## Ti8Ir in I4/mmm, at 12 GPa
PBEsol results
mean atomic volume: 14.7 Å^3/atom

## Au$_4$Al$_5$ in P$\bar{1}$, No. 2
BEEF-vdW results
mean atomic volume: 17.1 Å^3/atom

## CaCN2 in I-42d
PBEsol results
lowest q = 0 optical phonon frequency ν$_{opt}$ (minus sign if imaginary): 41.49 cm-1
mean clamped-ion dielectric constant: 2.836
long-wavelength index of refraction (isotropic average): 1.684
birefringence (n$_e$ − n$_o$): 0.344

## C4N5Te3 in P-1
HSE06+D3(BJ) results
mean atomic volume: 15.7 Å^3/atom

## MoNi$_7$ in P$\bar{6}$m2, No. 187, -1% (0001) biaxial strain
r2SCAN results
calculated bandgap: 0.00 eV

## Fe$_6$AlSn in P4/mmm, No. 123
OFR2 results
density of states within about 0.2 eV of the Fermi energy: 0.845 states/eV per atom
spin polarization ratio near the Fermi energy: -41.37 %
largest local magnetic moment (spin contribution): 2.578 Bohr magnetons

## CsScS$_2$ in P6$_3$/mmc, No. 194
r2SCAN+D3(BJ)+SOC results
hole effective mass (harmonic mean over directions): 0.670 m_e

## Li2CsAsI6 in R-3
MACE-MPA-0 (machine-learned potential) results
heat of formation: -1.02 eV/atom

## Sr$_2$Pt$_3$Sb$_4$ in P$\bar{4}$m2, No. 115
PBEsol results
remark: without LO-TO splitting
ω$_{max}$(Γ): 201 cm-1

## W$_2$Se$_3$I$_2$Br$_2$ in P1, No. 1
r2SCAN+rVV10 results
calculated bandgap: 0.00 eV

## CuBGeS$_4$ in I$\bar{4}$, No. 82
DSH results
calculated bandgap: 3.12 eV

## lithium hexahydridoplatinate(IV) (Li$_2$PtH$_6$) in Fm$\bar{3}$m, No. 225, [110] axis strained uniaxially by +1%
HSE06 results
calculated min. direct gap: 5.595 eV
strain energy: 0.085 meV per atom
tension-positive uniaxial stress: 0.597 GPa

## Sc4RhCo2Cd in R-3m
PET-OMat-S (machine-learned potential) results
elastic stiffness constant C$_{44}$: 43.14 GPa
Poisson's ratio (Voigt–Reuss–Hill average): 0.334
longitudinal acoustic velocity (polycrystalline average): 4.938 km/s
aggregate shear-wave velocity V$_S$: 2.467 km/s
θ$_D$^el: 318.1 K

## TlSbP$_2$S$_6$ in P2$_1$, No. 4
r2SCAN results
remark: doubtful
hole effective mass (harmonic mean over directions): 1.852 m_e

## ScMo5 in C2/m
MGGAC results
density of states within about 0.2 eV of the Fermi energy: 0.657 states/eV per atom

## LiLa$_2$TaO$_6$ in P2$_1$/c, No. 14, under 6 GPa
PBEsol results
mean atomic volume: 12.0 Å^3/atom